{"compound": "tetragonal Ruddlesden-Popper Sr3Hf2O7", "method": "r2SCAN meta-GGA", "volume per atom [Å³/atom]": 14.6}
{"compound": "chalcopyrite CuGaSe2", "space_group": "No. 122", "system": "+2.4% biaxial strain in the (001) plane, other dimensions held", "method": "r2SCAN meta-GGA", "mean in-plane stress σ∥ (positive = tensile) [GPa]": 3.264}
{"compound": "InGaN2", "space_group": "No. 156", "method": "PET-OMAD-S (machine-learned potential)", "bulk modulus B [GPa]": 150}
{"compound": "SiGe", "space_group": "No. 8", "system": "+2% biaxial strain in the (001) plane", "method": "Tersoff (force field)", "volume per atom [Å³/atom]": 21.9}
{"compound": "GeS", "system": "sheet, -3% biaxial strain in its plane", "method": "DFT (PBE)", "elastic strain energy [meV per atom]": 13.72, "mean in-plane 2D stress (positive = tensile) [N/m]": -1.783}
{"compound": "Re3Ir", "space_group": "No. 139", "system": "-1% biaxial strain in the (001) plane", "method": "r2SCAN meta-GGA", "volume per atom [Å³/atom]": 14.4}
{"compound": "VZr3N4", "space_group": "No. 65", "method": "PET-OMat-S (machine-learned potential)", "remark": "without LO-TO splitting", "highest phonon wavenumber at q = 0 (without LO–TO splitting) [1/cm]": 568}
{"compound": "LaTaO4", "space_group": "No. 12", "method": "AM05", "ΔHf [eV/atom]": -3.19}